CaPdZn2 [Cmcm] was studied in r2SCAN (remark: metallic, and in good metals electrons carry most of the heat), where its Pugh ratio (K/G) equals 3.00, its compressional wave velocity equals 3.81 km s⁻¹, its shear-wave speed cs equals 1.83 km s⁻¹, its average speed of sound equals 2.06 km s⁻¹, its Debye temperature equals 231 K and its theoretical minimum κL equals 0.59 W/(m K). Within r2SCAN+rVV10, LaY2Bi2 [P4/mbm] (remark: metallic, and in good metals electrons carry most of the heat) is found to have a Pugh ratio (K/G) of 1.55, a compressional wave velocity of 3.71 km s⁻¹, a shear-wave speed cs of 2.18 km s⁻¹, an average speed of sound of 2.42 km s⁻¹, a Debye temperature of 230 K and a theoretical minimum κL of 0.46 W/(m K). Within r2SCAN, Ca2RuF8 [C2/m] is found to have a Pugh ratio (K/G) of 2.62, a compressional wave velocity of 5.44 km s⁻¹, a shear-wave speed cs of 2.74 km s⁻¹, an average speed of sound of 3.07 km s⁻¹, a Debye temperature of 384 K and a theoretical minimum κL of 1.1 W/(m K). Within r2SCAN, Zn5In [C2/m] (remark: metallic, and in good metals electrons carry most of the heat) is found to have a Pugh ratio (K/G) of 3.21, a compressional wave velocity of 3.23 km s⁻¹, a shear-wave speed cs of 1.51 km s⁻¹, an average speed of sound of 1.71 km s⁻¹, a Debye temperature of 197 K and a theoretical minimum κL of 0.52 W/(m K). Na3SiO3(OH)·H2O [P2_1/c] was studied in r2SCAN, where its Pugh ratio (K/G) equals 1.98, its compressional wave velocity equals 6.09 km s⁻¹, its shear-wave speed cs equals 3.35 km s⁻¹, its average speed of sound equals 3.73 km s⁻¹, its Debye temperature equals 509 K and its theoretical minimum κL equals 1.5 W/(m K). Within r2SCAN, Ca2MnNi3Ge4 [P-4m2] (remark: metallic, and in good metals electrons carry most of the heat) is found to have a Pugh ratio (K/G) of 2.09, a compressional wave velocity of 5.12 km s⁻¹, a shear-wave speed cs of 2.76 km s⁻¹, an average speed of sound of 3.09 km s⁻¹, a Debye temperature of 360 K and a theoretical minimum κL of 0.91 W/(m K). Within r2SCAN, ScTaFeRu [P4mm] (remark: metallic, and in good metals electrons carry most of the heat) is found to have a Pugh ratio (K/G) of 1.82, a compressional wave velocity of 5.41 km s⁻¹, a shear-wave speed cs of 3.04 km s⁻¹, an average speed of sound of 3.39 km s⁻¹, a Debye temperature of 405 K and a theoretical minimum κL of 1.0 W/(m K). Mg2MnSnO6 [R3] was studied in r2SCAN+U, where its Pugh ratio (K/G) equals 1.74, its compressional wave velocity equals 8.06 km s⁻¹, its shear-wave speed cs equals 4.60 km s⁻¹, its average speed of sound equals 5.11 km s⁻¹, its Debye temperature equals 700 K and its theoretical minimum κL equals 2.0 W/(m K). Ca2YMoO6 [C2/m] was studied in r2SCAN+U, where its Pugh ratio (K/G) equals 2.21, its compressional wave velocity equals 7.27 km s⁻¹, its shear-wave speed cs equals 3.86 km s⁻¹, its average speed of sound equals 4.32 km s⁻¹, its Debye temperature equals 544 K and its theoretical minimum κL equals 1.5 W/(m K). GdAl3(BO3)4 [C2] was studied in r2SCAN, where its Pugh ratio (K/G) equals 2.23, its compressional wave velocity equals 8.64 km s⁻¹, its shear-wave speed cs equals 4.58 km s⁻¹, its average speed of sound equals 5.12 km s⁻¹, its Debye temperature equals 731 K and its theoretical minimum κL equals 2.3 W/(m K). Within r2SCAN, CoFeRhS4 [P4_122] is found to have a Pugh ratio (K/G) of 1.97, a compressional wave velocity of 5.47 km s⁻¹, a shear-wave speed cs of 3.01 km s⁻¹, an average speed of sound of 3.36 km s⁻¹, a Debye temperature of 389 K and a theoretical minimum κL of 0.97 W/(m K). Ca2Cu2SbP [P-6m2] was studied in r2SCAN, where its Pugh ratio (K/G) equals 1.60, its compressional wave velocity equals 5.07 km s⁻¹, its shear-wave speed cs equals 2.96 km s⁻¹, its average speed of sound equals 3.29 km s⁻¹, its Debye temperature equals 355 K and its theoretical minimum κL equals 0.81 W/(m K). Within r2SCAN+rVV10, Ba2PtGa [R3m] (remark: metallic, and in good metals electrons carry most of the heat) is found to have a Pugh ratio (K/G) of 3.24, a compressional wave velocity of 1.96 km s⁻¹, a shear-wave speed cs of 0.91 km s⁻¹, an average speed of sound of 1.03 km s⁻¹, a Debye temperature of 92 K and a theoretical minimum κL of 0.19 W/(m K). B2 TmTl was studied in r2SCAN (remark: metallic, and in good metals electrons carry most of the heat), where its Pugh ratio (K/G) equals 3.36, its compressional wave velocity equals 2.71 km s⁻¹, its shear-wave speed cs equals 1.25 km s⁻¹, its average speed of sound equals 1.41 km s⁻¹, its Debye temperature equals 142 K and its theoretical minimum κL equals 0.33 W/(m K). Within r2SCAN, Bi2CuTiO6 [P2_1/c] is found to have a Pugh ratio (K/G) of 2.35, a compressional wave velocity of 4.76 km s⁻¹, a shear-wave speed cs of 2.48 km s⁻¹, an average speed of sound of 2.77 km s⁻¹, a Debye temperature of 358 K and a theoretical minimum κL of 1.0 W/(m K). Within r2SCAN, ReAl12 [Im-3] (remark: metallic, and in good metals electrons carry most of the heat) is found to have a Pugh ratio (K/G) of 1.23, a compressional wave velocity of 7.37 km s⁻¹, a shear-wave speed cs of 4.60 km s⁻¹, an average speed of sound of 5.07 km s⁻¹, a Debye temperature of 598 K and a theoretical minimum κL of 1.4 W/(m K).